Formula & Symmetry & Case & Method & Result & experiment \\
\hline
CdS & P63mc & In on Cd's site, site 2a at 0 0 0, in the growth that favours it most & r2SCAN+rVV10 with HSE06 band edges & energy of formation for net charge +1 with the electron chemical potential at the VBM -1.65 eV; energy of formation for net charge 0 with the electron chemical potential at the VBM 0.51 eV & - \\
Ca2Al2O5 & Ima2 & interstitial H & HSE06 & (+/−) charge transition level above the VBM 2.98 eV; (+/−) charge transition level below the CBM 2.38 eV & - \\
Sr2In2O5 & C2/m & F on O's site, site 2a at 0 0 0 & HSE06 & (+/0) charge transition level above the VBM 3.01 eV; (+/0) charge transition level below the CBM 0.02 eV & - \\
cubic ReO3 & Pm-3m & (110) surface, ending in half a plane of O over ReO & r²SCAN & electron work function 6.4 eV & ReO3 (Pm-3m): work function = 6.75 eV (film, polycrystalline) \\
hexagonal Y$_{2}$O$_{2}$S(0001) & P$\bar{3}$m1 & O-terminated, with Y beneath & r²SCAN & calculated E$_{gap}$ at the surface 3.41 eV & - \\
columbite-type ZnV$_{2}$O$_{6}$ & - & nickel-for-zinc substitution, under the most favorable growth conditions for the defect & r2SCAN with HSE06 band edges & defect formation energy E^f for a mid-gap Fermi level -0.02 eV & - \\
As4 Be1 Sn2 Zn1 & I$\bar{4}$ & aluminum-for-beryllium substitution, under the most favorable growth conditions for the defect & r2SCAN with HSE06 band edges & energy of formation for net charge +1 with the electron chemical potential at the VBM -0.33 eV; energy of formation for net charge 0 with the electron chemical potential at the VBM 0.82 eV & - \\
CsTaH2Cl8 & P-1 & - & r2SCAN+rVV10 & calculated SOC-corrected minimum direct gap 3.07 eV & - \\